Simulation summary

Interstitial As in wurtzite AlN [P63mc] (neutral, 1 unpaired electron) was studied in HSE06, where its on-site force constant of As (softest direction) equals 5.4 eV/Å², its on-site force constant of As (intermediate direction) equals 26.3 eV/Å² and its on-site force constant of As (stiffest direction) equals 38.1 eV/Å².
Within r2SCAN, interstitial As in MgO [Fm-3m] (charge -1) is found to have an on-site force constant of As (softest direction) of 22.3 eV/Å², an on-site force constant of As (intermediate direction) of 22.3 eV/Å² and an on-site force constant of As (stiffest direction) of 38.1 eV/Å².